Calculated properties

According to r2SCAN+rVV10, the reaction Si-C + H2 → Si-H + H-C of one molecule with one Si-C bond in organosilicate glass (SiCOH) with CH2 as a quarter of its bridges (modelled as Si32C16O48H32) (at one 1.86 Å bond picked as typical, with the attacked Si bonded to 2 O and 2 C, and the leaving C to 2 H and 2 Si at angles of 107°, 110° and 115° to the bond) (remark: this method missed its lab check on reaction energies; the glass is a bond-switching model) has a ΔG_rxn (25 °C, each gas at 1 bar) of 1.44 eV, a ΔG_rxn (400 °C, each gas at 1 bar) of 1.91 eV and a ΔG_rxn (900 °C, each gas at 1 bar) of 2.55 eV.